Computed values

When electrons in AgAlGeTe4 in I-4 is calculated with HSE06 + SOC, the 600 K Seebeck coefficient when doped to 1e+18 carriers per cubic centimeter is -471 uV/K, the 600 K Seebeck coefficient when doped to 1e+19 carriers per cubic centimeter is -276 uV/K, the 600 K Seebeck coefficient when doped to 1e+20 carriers per cubic centimeter is -112 uV/K and the 600 K Seebeck coefficient when doped to 1e+21 carriers per cubic centimeter is -60 uV/K.
We ran HSE06 + SOC on holes in CuNb3O8 in P21/c (remark: The holes are so heavy that they may hop rather than move in bands, which the calculation assumes) and found that its 600 K Seebeck coefficient when doped to 1e+18 carriers per cubic centimeter is 793 uV/K, its 600 K Seebeck coefficient when doped to 1e+19 carriers per cubic centimeter is 594 uV/K, its 600 K Seebeck coefficient when doped to 1e+20 carriers per cubic centimeter is 396 uV/K and its 600 K Seebeck coefficient when doped to 1e+21 carriers per cubic centimeter is 196 uV/K.